DFT results

We ran one-shot HSE06 on r2SCAN+rVV10 orbitals and geometries on an isolated slab with 6 metal-atom layers built from bulk P21/c Hf₀.₅Zr₀.₅O₂ in the (001) orientation (alternating Hf/Zr layers, coverage of 4 H₂O per 27 Å² surface cell on each side) (remark: not checked against measurements; some molecules are loosely bound and turn easily; sensitive to the arrangement of H) and found that its change in ionisation energy from the bare film (from the bulk band edge, mean of both faces) is -0.90 eV.
We ran r2SCAN+rVV10 on a slab model of the orthorhombic Pca21 HfO₂ (011) surface (free-standing, 8 cation layers) (polar c axis, 3 O replaced with F (2 F per O) on each face of a 37 Å² surface cell) (remark: not checked against measurements; the bare film is only metastable) and found that its change in ionisation energy from the bare film (from the bulk band edge, mean of both faces) is 2.98 eV.